Q: What does DFT-r2SCAN give for Na2CuSiS4 [I-4, no. 82]?
A: The electron DOS mass mde is 2.0 m_0, the CB effective density of states at room temperature is 7e+19 per cm³, the separation between the lowest conduction band and the next one of the same spin is 3.49 eV, the spin splitting between the conduction band edges is 3.24 eV, the effective mass of holes is 3.2 m_0 and the hole density-of-states effective mass is 3.5 m_0.

As measured, MoO3 (Pnma) has a refractive index of 2.3.
Q: What does r²SCAN shifted to the HSE06 gap give for MoO3 [Cmcm, no. 63]?
A: The n (E ∥ a, λ = 589 nm) is 2.46, the refractive index along the b axis at 589 nm is 2.25 and the refractive index along the c axis at 589 nm is 2.53.

Task: estimate the DFT-r2SCAN result for Sc4MnGa3 [R-3m, no. 166].
Answer: μ_Mn 3.98 μ_B

Task: estimate the DFT-r2SCAN result for high-temperature BaSiO3.
Answer: EFG tensor eigenvalue Vzz for Ba 10.7 ×10²¹ V/m², ηQ(Ba) 0.72, size of the Ba NMR quadrupolar coupling CQ 61.2 MHz, max. NQR freq. (Ba) 33.2 MHz, EFG tensor eigenvalue Vzz for Si -4.22 ×10²¹ V/m² and ηQ(Si) 0.81

Q: What does DFT-r2SCAN give for ScIr3B [Pm-3m]?
A: The heat of formation is -0.70 eV/atom.

Task: estimate the r²SCAN+rVV10 result for Sr2Pd3Sb3 [Immm, no. 71].
Answer: heat of formation -0.89 eV/atom

Q: What does DFT-r2SCAN give for La12Co5Zn [Immm, no. 71]?
A: The Bader partial charge averaged over La sites is 0.72 e, the Bader partial charge averaged over Co sites is -1.43 e and the Bader partial charge averaged over Zn sites is -1.51 e.

Task: estimate the DFT-r2SCAN result for Mg3Ag12Zn [P4/mmm, no. 123].
Answer: DOS(EF) 0.25 per eV per atom

Q: What does DFT-r2SCAN give for Ba2Cu4BiSb3 [P-4m2, no. 115]?
A: The density of states at the Fermi level with spin-orbit coupling is 0.33 per eV per atom.

Q: What does DFT-HSE06 give for Na2SrSn3O8 [R3m, no. 160]?
A: The calculated Eg^dir is 3.66 eV, the calculated band gap with SOC is 3.55 eV and the calculated direct band gap with SOC is 3.66 eV.

Task: estimate the DFT-r2SCAN result for Ag2Ga4Al3 [C2/m, no. 12].
Answer: DOS(EF) 0.30 per eV per atom

In the lab, Pr2O3 (P-3m1) shows a density of 7.07 g/cm³ (hexagonal).
Q: What does DFT-r2SCAN give for A-type Pr2O3 (remark: 4f levels left out)?
A: The formation energy relative to the convex hull is 0.0 meV atom⁻¹ and the crystal density is 6.85 g cm⁻³.